DFT results

tetragonal Pt₂MgSc₂ (P4/mbm); r2SCAN meta-GGA; density of states at the Fermi energy including spin-orbit interaction 0.72 per eV per atom; spin-orbit-corrected cohesive energy E_coh 5.07 eV/atom
Mg4GaSn (C2/m); r2SCAN meta-GGA; density of states at the Fermi energy including spin-orbit interaction 0.40 per eV per atom
orthorhombic SnFe₅ (Cmmm); r2SCAN meta-GGA; density of states at the Fermi energy including spin-orbit interaction 0.67 per eV per atom
Sc2PtAl3 (R-3m); r2SCAN meta-GGA; density of states at the Fermi energy including spin-orbit interaction 0.66 per eV per atom; spin-orbit-corrected cohesive energy E_coh 4.86 eV/atom
monoclinic Mn₃Te₄ (C2/m); r2SCAN meta-GGA; density of states at the Fermi energy including spin-orbit interaction 0.40 per eV per atom
orthorhombic Zn₃AuY₂ (Fmmm); r2SCAN meta-GGA; density of states at the Fermi energy including spin-orbit interaction 0.58 per eV per atom
monoclinic SnPuTl₂S₄ (P2/m); r2SCAN+rVV10; density of states at the Fermi energy including spin-orbit interaction 0.28 per eV per atom
monoclinic VCuSrTe₃ (P2₁/m); r2SCAN+rVV10; density of states at the Fermi energy including spin-orbit interaction 0.55 per eV per atom